Simulation summary

Formula & System & Functional & Remark & Stress-form piezoelectric constant (e33) [C/m²] & Stress-form piezoelectric constant (e31) [C/m²] & Stress-form piezoelectric constant (e32) [C/m²] & Stress-form piezoelectric constant (e15) [C/m²] & Stress-form piezoelectric constant (e24) [C/m²] \\
\hline
Gd,Si-codoped polar orthorhombic (Pca2_1) Hf$_{0.5}$Zr$_{0.5}$O$_2$ with Gd on 6.25% and Si on 3.12% of the cation sites and compensating vacancies on 1.56% of the O sites & cell and ions relaxed to zero stress, single Zr$_{15}$Hf$_{14}$Gd$_2$SiO$_{63}$ SQS cell, single-domain state, 1 along the long axis, 3 along P measured from the fluorite phase & r²SCAN & not checked against measurements & -0.63 & -1.01 & -0.99 & -0.01 & 0.77 \\
orthorhombic Pca21 ZrO$_2$ in which Al atoms clustered next to one another take 12.5% of the metal sites and 3.12% of the O atoms are removed to balance the charge & zero external stress, Zr$_{28}$Al$_4$O$_{62}$ periodic cell, one domain, index 1 for the long axis and 3 for the polar axis, pointing along P relative to fluorite & r²SCAN+rVV10 & not checked against measurements & -2.67 & -1.97 & -2.91 & -0.16 & 0.54 \\